DFT results

Pb7PdAl16Se16S16 (#3)
functional: HSEsol
net magnetic moment μ: 0.0 μB/atom

kotoite-type nickel orthoborate
functional: r2SCAN+U
net magnetic moment μ: 0.0 μB/atom

scandium(III) telluride (#12)
functional: r2SCAN+rVV10
net magnetic moment μ: 0.0 μB/atom

sodium cadmium bromide NaCdBr3 (#148)
functional: DFT-HSE06
net magnetic moment μ: 0.0 μB/atom

copper zinc gallium selenide CuZnGaSe3 (#8)
functional: DFT-HSE06
net magnetic moment μ: 0.0 μB/atom

Lu2Se3 (R-3m)
functional: r2SCAN+D4
net magnetic moment μ: 0.0 μB/atom

BeThSiO5 (#14)
functional: DFT-r2SCAN
net magnetic moment μ: 0.0 μB/atom

ordered CuSe0.5S0.5 (#156)
functional: DFT-r2SCAN
net magnetic moment μ: 0.0 μB/atom

ordered ScAs0.5P0.5 (#166)
functional: DFT-r2SCAN
net magnetic moment μ: 0.0 μB/atom

Sc5Ir3 intermetallic (#193)
functional: DFT-r2SCAN
net magnetic moment μ: 0.0 μB/atom

yttrium copper sulfide YCu3S3 (#62)
functional: DFT-r2SCAN
net magnetic moment μ: 0.0 μB/atom

manganese iron boride Mn2FeB2 (#127)
functional: DFT-r2SCAN
net magnetic moment μ: 1.3 μB/atom

YZn2 intermetallic (#227)
functional: DFT-r2SCAN
net magnetic moment μ: 0.0 μB/atom

LiN3O4·2H2O (C2/c)
functional: r2SCAN+rVV10
net magnetic moment μ: 0.0 μB/atom

CsBa2Au5 intermetallic (#63)
functional: DFT-r2SCAN
net magnetic moment μ: 0.0 μB/atom

potassium scandium carbide KSc22C17 (#2)
functional: DFT-r2SCAN
net magnetic moment μ: 0.0 μB/atom

InAl3N4 (Pmn21)
functional: DFT-r2SCAN
net magnetic moment μ: 0.0 μB/atom

CuSe2O5 (C2/c)
functional: r2SCAN+U+rVV10
net magnetic moment μ: 0.0 μB/atom

magnesium nickel scandium oxide Mg10Ni5Sc4O21 (#12)
functional: DFT-HSE06
remark: the magnetic order is undecided
net magnetic moment μ: 0.1 μB/atom

SrLa3Cr2Ru2O12 (#1)
functional: DFT-r2SCAN
net magnetic moment μ: 0.1 μB/atom

thallium zinc sulfide Tl2Zn3S4 (#21)
functional: DFT-r2SCAN
net magnetic moment μ: 0.0 μB/atom

CaCr6Te13O36 (P3)
functional: DFT-r2SCAN
net magnetic moment μ: 0.0 μB/atom

yttrium thorium nitride Y7ThN8 (#225)
functional: DFT-r2SCAN
net magnetic moment μ: 0.0 μB/atom

Cd2PoSe (#122)
functional: DFT-HSE06
net magnetic moment μ: 0.0 μB/atom